formula  case  method  remark  result
HCl-loaded (6.1 per nm²) GaN(10$\bar{1}$0) with one NH$_{2}$ bound to each top Ga and one H bound to each top N  0.99 nm² cell  r2SCAN+rVV10  -  average Bader charge on added H atoms coordinated to 1 N 0.45 e; mean H-N bond distance for added H coordinated to 1 N 1.042 Å
initially clean ZrN(100) with 2.4 nm⁻² of N replaced, each by 2 O  0.84 nm² cell  r2SCAN+rVV10  a rebuilt layer, which a real surface needn't reach  average Bader charge on added O atoms coordinated to 4 Zr -1.44 e; mean O-Zr bond distance for added O coordinated to 4 Zr 2.285 Å
hydroxyl-covered (111) facet of bixbyite-structured Y$_{2}$O$_{3}$ carrying 3.1 bridged OH groups per square nanometer, after taking up 2.1 HCl per square nanometer  1.94 nm² cell  r2SCAN+rVV10  a rebuilt layer, which a real surface needn't reach  average Bader charge on added Cl atoms coordinated to 3 Y -0.82 e; mean Cl-Y bond distance for added Cl coordinated to 3 Y 2.918 Å
initially clean Co(0001) after adsorption of 6.3 H atoms per nm²  0.63 nm² cell  r2SCAN+rVV10  -  mean Bader charge (added H bonded to 3 Co, in an hcp hollow) -0.36 e; mean H-Co bond length (added H bonded to 3 Co, in an hcp hollow) 1.745 Å
4H polytype SiC(11$\bar{2}$0), adsorbed Cl coverage 3.7 nm⁻² on the initially clean surface  1.07 nm² cell  r2SCAN+rVV10  -  average Bader charge on added Cl atoms coordinated to 1 Si -0.78 e; mean Cl-Si bond distance for added Cl coordinated to 1 Si 2.060 Å
HBr/hexagonal La$_{2}$O$_{3}$(0001) at 5.8 HBr nm⁻², from the clean surface  1.20 nm² cell  r2SCAN+rVV10  a rebuilt layer, which a real surface needn't reach  average Bader charge on added H atoms coordinated to 1 O 0.58 e; mean H-O bond distance for added H coordinated to 1 O 0.979 Å
hydroxylated α-Al2O3(1-102), with 4.1 terminal OH and 4.1 bridging OH per nm², after adsorbing 4.9 HF per nm²  1.22 nm² cell  r2SCAN+rVV10  the starting surface has a lower form  average Bader charge on added H atoms coordinated to 1 O 0.64 e; mean H-O bond distance for added H coordinated to 1 O 0.988 Å